Simulation summary

Si7C [P-4m2], substitutional B on the C site (B_C), 1 of 4 replaced / r²SCAN / density of states within about 0.4 eV of the Fermi level 0.115 states/eV per atom
Zr2TiN3 [Immm], substitutional O on the N site (O_N) (site 1 of 2), dopant: O, 16.7% / RPBE / density of states within about 0.4 eV of the Fermi level 0.396 states/eV per atom
Li5LaSi4 [P4/m] / r²SCAN+D3(BJ) (remark: doubtful) / density of states within about 0.4 eV of the Fermi level 0.344 states/eV per atom
Na4MgAu [I422], substitutional Cd on the Mg site (Cd_Mg), 1 of 4 replaced / GGA-PBEsol / density of states within about 0.4 eV of the Fermi level 0.381 states/eV per atom
NbMoSSe3 [P3m1], substitutional Ta on the Nb site (Ta_Nb) (next to 3 S and 3 Se), dopant: Ta, 25% / PBE+D3(BJ) / density of states within about 0.4 eV of the Fermi level 0.370 states/eV per atom
CrReO6 [P21/m] / rev-vdW-DF2 (remark: doubtful) / density of states within about 0.4 eV of the Fermi level 0.268 states/eV per atom
AuAlTe2 [Cm] / GGA-PBEsol / density of states within about 0.4 eV of the Fermi level 0.222 states/eV per atom
Ta2NbCN2 [Amm2], Zr substituting for Ta, 25% Zr / WC / density of states within about 0.4 eV of the Fermi level 0.336 states/eV per atom
6R-CaSi2 [R-3m], substitutional Sr on the Ca site (Sr_Ca), 1 of 8 replaced / r²SCAN / density of states within about 0.4 eV of the Fermi level 0.146 states/eV per atom
zinc-blende Sn0.5Ge0.5, substitutional Sb on the Sn site (Sb_Sn), 1 of 16 replaced / GGA-PBEsol (remark: doubtful) / density of states within about 0.4 eV of the Fermi level 0.138 states/eV per atom
L12 NiPt3 [Pm-3m], substitutional Ru on the Ni site (Ru_Ni), 1 of 8 replaced / r²SCAN+rVV10 / density of states within about 0.4 eV of the Fermi level 1.139 states/eV per atom / spin polarisation near the Fermi level -34.43 % / largest spin moment on one atom 1.641 μB
ordered TiSTe0.5Se0.5, nanosheet / GGA-PBEsol (remark: doubtful) / density of states within about 0.4 eV of the Fermi level 0.495 states/eV per atom